DFT results

Crystal  Case  Method  Remark  Distance from Zn to its nearest atom [Å]
Zn atom inserted into amorphous La2Si2O7  total cell charge +1, mean over cells of the lowest-energy site  r2SCAN  this method missed its lab check; a learned potential made the glass; charge or spin leaves the guest in some cells  1.95